DFT results

compound & space group & theory & result \\
\hline
Cd2SnSiAs4 & I-42m & r2SCAN+rVV10 & V_zz(Cd) -4.89 ×10²¹ V/m²; cadmium electric field gradient (EFG) asymmetry parameter 0.00; V_zz(Sn) 4.23 ×10²¹ V/m²; tin electric field gradient (EFG) asymmetry parameter 0.00; V_zz(Si) -0.14 ×10²¹ V/m²; silicon electric field gradient (EFG) asymmetry parameter 0.00 \\
TlAsF6 (thallium(I) hexafluoroarsenate) & R-3, rhombohedral & DFT (r2SCAN) & V_zz(Tl) 0.62 ×10²¹ V/m²; thallium electric field gradient (EFG) asymmetry parameter 0.00; V_zz(As) -0.37 ×10²¹ V/m²; arsenic electric field gradient (EFG) asymmetry parameter 0.00; magnitude of the As quadrupole coupling constant 2.81 MHz; As NQR frequency ν_NQR (highest line) 1.40 MHz \\
Ac4CoBr5 & Immm, orthorhombic & r2SCAN+rVV10 & V_zz(Co) 3.85 ×10²¹ V/m²; cobalt electric field gradient (EFG) asymmetry parameter 0.33; magnitude of the Co quadrupole coupling constant 39.1 MHz; Co NQR frequency ν_NQR (highest line) 8.29 MHz \\
Rb2AgCu2F7 & I4/mmm, tetragonal & r2SCAN+U & V_zz(Rb) -0.77 ×10²¹ V/m²; rubidium electric field gradient (EFG) asymmetry parameter 0.00; magnitude of the Rb quadrupole coupling constant 2.49 MHz; Rb NQR frequency ν_NQR (highest line) 1.24 MHz; V_zz(Ag) 0.40 ×10²¹ V/m²; silver electric field gradient (EFG) asymmetry parameter 0.00 \\
YPt2Zn2 & I4/mmm, tetragonal & DFT (r2SCAN) & V_zz(Y) 9.39 ×10²¹ V/m²; yttrium electric field gradient (EFG) asymmetry parameter 0.00; V_zz(Zn) -1.31 ×10²¹ V/m²; zinc electric field gradient (EFG) asymmetry parameter 0.00; magnitude of the Zn quadrupole coupling constant 3.86 MHz; Zn NQR frequency ν_NQR (highest line) 1.16 MHz \\
Li2Ag2MgF6 & C2/m & DFT (r2SCAN) & V_zz(Mg) 0.56 ×10²¹ V/m²; magnesium electric field gradient (EFG) asymmetry parameter 0.10; magnitude of the Mg quadrupole coupling constant 2.68 MHz; Mg NQR frequency ν_NQR (highest line) 0.803 MHz \\
ordered Ni3Sn0.75Ge0.25 & P4/mmm, tetragonal & DFT (r2SCAN) & V_zz(Ge) -1.09 ×10²¹ V/m²; germanium electric field gradient (EFG) asymmetry parameter 0.00; magnitude of the Ge quadrupole coupling constant 5.17 MHz; Ge NQR frequency ν_NQR (highest line) 0.862 MHz \\
CsRh3S5 & C2/m, monoclinic & DFT (r2SCAN) & V_zz(Cs) -11.0 ×10²¹ V/m²; cesium electric field gradient (EFG) asymmetry parameter 0.48; magnitude of the Cs quadrupole coupling constant 0.912 MHz; Cs NQR frequency ν_NQR (highest line) 0.191 MHz \\
TiNbCP & P-6m2, hexagonal & DFT (r2SCAN) & V_zz(Ti) -0.21 ×10²¹ V/m²; titanium electric field gradient (EFG) asymmetry parameter 0.00; magnitude of the Ti quadrupole coupling constant 1.26 MHz; Ti NQR frequency ν_NQR (highest line) 0.271 MHz; V_zz(Nb) -1.27 ×10²¹ V/m²; niobium electric field gradient (EFG) asymmetry parameter 0.00 \\
Hf3TeCl7 & Cm, monoclinic & r2SCAN+rVV10 & V_zz(Te) -7.74 ×10²¹ V/m²; tellurium electric field gradient (EFG) asymmetry parameter 0.70 \\
LaZrPd2 & P4/mmm & DFT (r2SCAN) & V_zz(La) -21.3 ×10²¹ V/m²; lanthanum electric field gradient (EFG) asymmetry parameter 0.00; magnitude of the La quadrupole coupling constant 106 MHz; La NQR frequency ν_NQR (highest line) 22.7 MHz; V_zz(Zr) 5.82 ×10²¹ V/m²; zirconium electric field gradient (EFG) asymmetry parameter 0.00 \\
Ca2VO4 & P2_1/c, monoclinic & r2SCAN+U & V_zz(V) -6.31 ×10²¹ V/m²; vanadium electric field gradient (EFG) asymmetry parameter 0.99; magnitude of the V quadrupole coupling constant 7.94 MHz; V NQR frequency ν_NQR (highest line) 1.52 MHz \\
Ba2PdSi3 & Fmmm, orthorhombic & DFT (r2SCAN) & V_zz(Pd) 16.3 ×10²¹ V/m²; palladium electric field gradient (EFG) asymmetry parameter 0.02; magnitude of the Pd quadrupole coupling constant 260 MHz; Pd NQR frequency ν_NQR (highest line) 78.0 MHz \\
ZrPtAl2 & Cmcm, orthorhombic & DFT (r2SCAN) & V_zz(Zr) -6.64 ×10²¹ V/m²; zirconium electric field gradient (EFG) asymmetry parameter 0.66; magnitude of the Zr quadrupole coupling constant 28.3 MHz; Zr NQR frequency ν_NQR (highest line) 7.91 MHz; V_zz(Al) 1.23 ×10²¹ V/m²; aluminum electric field gradient (EFG) asymmetry parameter 0.04 \\
LaYMg2 & P4/mmm, tetragonal & DFT (r2SCAN) & V_zz(Mg) -0.05 ×10²¹ V/m²; magnesium electric field gradient (EFG) asymmetry parameter 0.00; magnitude of the Mg quadrupole coupling constant 0.255 MHz; Mg NQR frequency ν_NQR (highest line) 0.077 MHz \\
InS & P63/mmc & r2SCAN+rVV10 & V_zz(In) -11.5 ×10²¹ V/m²; indium electric field gradient (EFG) asymmetry parameter 0.00; magnitude of the In quadrupole coupling constant 214 MHz; In NQR frequency ν_NQR (highest line) 35.6 MHz; V_zz(S) -4.41 ×10²¹ V/m²; sulfur electric field gradient (EFG) asymmetry parameter 0.00 \\
BiCuSe2 & Pnma & r2SCAN+rVV10 & V_zz(Bi) -31.7 ×10²¹ V/m²; bismuth electric field gradient (EFG) asymmetry parameter 0.26; magnitude of the Bi quadrupole coupling constant 324 MHz; Bi NQR frequency ν_NQR (highest line) 53.7 MHz; V_zz(Cu) -0.33 ×10²¹ V/m²; copper electric field gradient (EFG) asymmetry parameter 0.30 \\
Rb2Cd2Si2O7 & P-31m, trigonal & DFT (r2SCAN) & V_zz(Rb) -8.82 ×10²¹ V/m²; rubidium electric field gradient (EFG) asymmetry parameter 0.00; magnitude of the Rb quadrupole coupling constant 28.5 MHz; Rb NQR frequency ν_NQR (highest line) 14.2 MHz; V_zz(Cd) 0.26 ×10²¹ V/m²; cadmium electric field gradient (EFG) asymmetry parameter 0.00 \\
AgUI6 & P-31m, trigonal & r2SCAN+rVV10 & V_zz(Ag) 1.14 ×10²¹ V/m²; silver electric field gradient (EFG) asymmetry parameter 0.00; V_zz(I) -17.8 ×10²¹ V/m²; iodine electric field gradient (EFG) asymmetry parameter 0.77; magnitude of the I quadrupole coupling constant 296 MHz; I NQR frequency ν_NQR (highest line) 81.3 MHz \\
ZnInGaO4 (IGZO) & Cmcm, orthorhombic & DFT (r2SCAN) & V_zz(Zn) -6.51 ×10²¹ V/m²; zinc electric field gradient (EFG) asymmetry parameter 0.96; magnitude of the Zn quadrupole coupling constant 19.2 MHz; Zn NQR frequency ν_NQR (highest line) 5.11 MHz; V_zz(In) -7.13 ×10²¹ V/m²; indium electric field gradient (EFG) asymmetry parameter 0.05 \\
ordered ZrTa0.5Nb0.5Ge & Immm, orthorhombic & DFT (r2SCAN) & V_zz(Ge) -1.70 ×10²¹ V/m²; germanium electric field gradient (EFG) asymmetry parameter 0.51; magnitude of the Ge quadrupole coupling constant 8.05 MHz; Ge NQR frequency ν_NQR (highest line) 1.31 MHz \\
ZrTaCr4 & F-43m, cubic & DFT (r2SCAN) & V_zz(Zr) 0.00 ×10²¹ V/m²; V_zz(Ta) 0.00 ×10²¹ V/m²; V_zz(Cr) -1.25 ×10²¹ V/m²; chromium electric field gradient (EFG) asymmetry parameter 0.00; magnitude of the Cr quadrupole coupling constant 4.55 MHz; Cr NQR frequency ν_NQR (highest line) 2.27 MHz \\
ordered Ti2In0.5Al0.5C & P-6m2, hexagonal & DFT (r2SCAN) & V_zz(In) -23.5 ×10²¹ V/m²; indium electric field gradient (EFG) asymmetry parameter 0.00; magnitude of the In quadrupole coupling constant 439 MHz; In NQR frequency ν_NQR (highest line) 73.2 MHz; V_zz(Al) -4.65 ×10²¹ V/m²; aluminum electric field gradient (EFG) asymmetry parameter 0.00 \\
K2NaH3 & P-3m1, trigonal & DFT (r2SCAN) & V_zz(K) -1.22 ×10²¹ V/m²; potassium electric field gradient (EFG) asymmetry parameter 0.00; magnitude of the K quadrupole coupling constant 1.77 MHz; K NQR frequency ν_NQR (highest line) 0.887 MHz; V_zz(Na) 0.54 ×10²¹ V/m²; sodium electric field gradient (EFG) asymmetry parameter 0.00 \\
Cs3ScSb2Te6 & C2/m, monoclinic & r2SCAN+rVV10 & V_zz(Sc) 0.69 ×10²¹ V/m²; scandium electric field gradient (EFG) asymmetry parameter 0.21; magnitude of the Sc quadrupole coupling constant 3.64 MHz; Sc NQR frequency ν_NQR (highest line) 0.778 MHz; V_zz(Sb) -0.80 ×10²¹ V/m²; antimony electric field gradient (EFG) asymmetry parameter 0.04 \\
LaNiIrGe2 & I-4m2, tetragonal & DFT (r2SCAN) & V_zz(La) -5.01 ×10²¹ V/m²; lanthanum electric field gradient (EFG) asymmetry parameter 0.00; magnitude of the La quadrupole coupling constant 24.9 MHz; La NQR frequency ν_NQR (highest line) 5.34 MHz; V_zz(Ni) -4.11 ×10²¹ V/m²; nickel electric field gradient (EFG) asymmetry parameter 0.00 \\
FeCo2NiN & P4/mmm, tetragonal & DFT (r2SCAN) & V_zz(Ni) 1.91 ×10²¹ V/m²; nickel electric field gradient (EFG) asymmetry parameter 0.00; magnitude of the Ni quadrupole coupling constant 7.50 MHz; Ni NQR frequency ν_NQR (highest line) 3.75 MHz; V_zz(N) 0.46 ×10²¹ V/m²; nitrogen electric field gradient (EFG) asymmetry parameter 0.00 \\
Ti5Ta4W2 & P-1, triclinic & DFT (r2SCAN) & V_zz(W) -7.68 ×10²¹ V/m²; tungsten electric field gradient (EFG) asymmetry parameter 0.64 \\
Y3AgZn3 & C2/m, monoclinic & DFT (r2SCAN) & V_zz(Ag) -7.86 ×10²¹ V/m²; silver electric field gradient (EFG) asymmetry parameter 0.53 \\
LiAcPt2In & I-4m2, tetragonal & DFT (r2SCAN) & V_zz(Li) 0.01 ×10²¹ V/m²; V_zz(Ac) 19.8 ×10²¹ V/m²; actinium electric field gradient (EFG) asymmetry parameter 0.00; V_zz(In) -3.48 ×10²¹ V/m²; indium electric field gradient (EFG) asymmetry parameter 0.00; magnitude of the In quadrupole coupling constant 65.0 MHz \\
Sr2AuIn & P4/mmm, tetragonal & DFT (r2SCAN) & V_zz(Sr) -0.62 ×10²¹ V/m²; strontium electric field gradient (EFG) asymmetry parameter 0.00; magnitude of the Sr quadrupole coupling constant 4.58 MHz; Sr NQR frequency ν_NQR (highest line) 0.763 MHz; V_zz(In) -9.95 ×10²¹ V/m²; indium electric field gradient (EFG) asymmetry parameter 0.00 \\
RbTlTe5 & Cm, monoclinic & r2SCAN+rVV10 & V_zz(Rb) -1.84 ×10²¹ V/m²; rubidium electric field gradient (EFG) asymmetry parameter 0.24; magnitude of the Rb quadrupole coupling constant 5.93 MHz; Rb NQR frequency ν_NQR (highest line) 2.99 MHz; V_zz(Tl) -7.40 ×10²¹ V/m²; thallium electric field gradient (EFG) asymmetry parameter 0.96 \\